Compound, Space group, System, Method, Energy of formation [eV/atom], expt.
orthorhombic Ga6Fe6Gd, Immm, -, r²SCAN, -0.3, -
orthorhombic MnGeO3, Pnna, -, r2SCAN+U, -1.9, -
orthorhombic Mn3W2B5, Cmcm, -, r²SCAN, -0.4, -
monoclinic MnBF6, P21, -, r2SCAN+U+rVV10, -2.8, -
Na2Be5P4, P-4m2, -, r²SCAN, -0.4, -
tetragonal BiOs2La5, I4/mcm, spin-unpolarized, PBE, -0.4, -
rhombohedral ZnMg3S3Br2, R3m, spin-unpolarized, r2SCAN+rVV10, -1.4, -
tetragonal KBF4, I-4, -, r²SCAN, -3.2, KBF4 (Pnma): formation enthalpy -1881.5 kJ/mol (298 K)
hexagonal Lu2TlFrSe4, P-6m2, -, HSEsol, -1.7, -
tetragonal SnFe2U2, P4/mbm, -, r²SCAN, 0.0, -
LiCa2IO6, R-3, -, PBE, -1.8, -
cubic NiTlCl3, Pm-3m, -, r2SCAN+U+rVV10, -1.1, -
tetragonal Mn5As2Se2, P-4m2, -, r²SCAN, -0.6, -
LiAuIn2, Cmcm, -, r²SCAN, -0.4, -
monoclinic Mn2BeO4, P21/c, -, r2SCAN+U, -2.3, -
cubic NiCoMnSb, F-43m, -, r²SCAN, -0.1, -